DFT results

* CF₂ adsorbed on α-cristobalite SiO₂(101) with 2.4 × 10¹⁴ OSiMe3 and 2.4 × 10¹⁴ OH per cm², molecularly adsorbed at 0.61 per nm²: rev-vdW-DF2//r2SCAN+rVV10 (remark: not checked against measurements; one of several forms of this termination; at best metastable, as a reacted form is lower in r2SCAN+rVV10) adsorption energy (negative if bound) -0.35 eV